r²SCAN on HSE06 geometries run on diamond cubic Si [Fd-3m], interstitial Co, charge +1, spin 1, about Td symmetry, nucleus: Si with 4 Si at 2.35 to 2.39 Å and 1 Co at 2.43 Å, 2.43 Å from the atom with the most spin, mean of 4 alike (remark: the isotropic part lacks core polarization) finished: isotropic hyperfine interaction with the ²⁹Si nucleus = -11.5 MHz, axial component b of the ²⁹Si hyperfine tensor (A∥ = a + 2b) = 1.78 MHz